Simulation summary

compound; method; polycrystalline longitudinal sound velocity [km s⁻¹]; polycrystalline transverse sound velocity [km s⁻¹]; elastic Debye temperature θD [K]; measured
alpha-CsSnI3; SevenNet-0+D3(BJ) (machine-learned potential); 2.386; 1.284; 118.5; -
LiF; PET-OMAD-S (machine-learned potential); 7.728; 4.574; 753.8; longitudinal speed of sound 7.149 km/s (NaCl structure, polycrystal, derived from elastic constants and density, VRH average), transverse speed of sound 4.301 km/s (rock salt, 295 K, adiabatic, Hill average from single-crystal constants, ultrasonic pulse), Debye temperature 732 K (calorimetric, low-temperature limit)